Calculated properties

An H atom (neighbours In at 1.88 Å (which has 4 O), In at 1.92 Å (4 O); nearest O at 2.74 and 2.82 Å) at an O vacancy holding one H (charge +1; as H on metal; the missing O was bonded to 2 In and 1 Ga; nearest metals In at 2.0 Å, In at 2.2 Å, Ga at 2.9 Å, Ga at 3.1 Å and Zn at 3.2 Å) in amorphous InGaZnO4 of low density (5.53 g/cm³) was studied in LAK on r2SCAN geometries (remark: such values missed their lab check, which had only other elements; a learned potential made the glass), where its quadrupole coupling C_Q of ²H equals 0.050 MHz and its field-gradient asymmetry η equals 0.41.